Relaxed structures from a DFT study of a free-standing 1.7 nm thick (010) film of HfSi2 (Cmcm); 11 atomic layers, both faces Si-terminated and cut 2.10 Å above the next Hf layer

They can include metastable forms, forms that only their symmetry keeps from distorting, and reference structures, such as a clean host or a free molecule. Many lattices were held, and may come from another functional.

A film (4 Hf and 10 Si atoms), relaxed in PBEsol:
14
Lattice="3.6376 0 0 0 3.6583 0 0 0 29.6" pbc="T T F"
Si 0.909 0 7.587
Si 2.728 1.829 7.586
Hf 0.909 1.829 9.768
Si 2.728 0 10.333
Si 0.909 0 11.973
Hf 2.728 1.829 12.715
Si 2.728 0 14.799
Si 0.909 1.829 14.801
Hf 0.909 0 16.885
Si 2.728 1.829 17.627
Si 0.909 1.829 19.267
Hf 2.728 0 19.832
Si 0.909 0 22.014
Si 2.728 1.829 22.013

A film (4 Hf and 10 Si atoms), relaxed in r2SCAN:
14
Lattice="3.6376 0 0 0 3.6583 0 0 0 29.6" pbc="T T F"
Si 0.909 0 7.479
Si 2.728 1.829 7.473
Hf 0.909 1.829 9.683
Si 2.728 0 10.309
Si 0.909 0 11.906
Hf 2.728 1.829 12.695
Si 2.728 0 14.799
Si 0.909 1.829 14.801
Hf 0.909 0 16.905
Si 2.728 1.829 17.694
Si 0.909 1.829 19.291
Hf 2.728 0 19.917
Si 0.909 0 22.127
Si 2.728 1.829 22.121
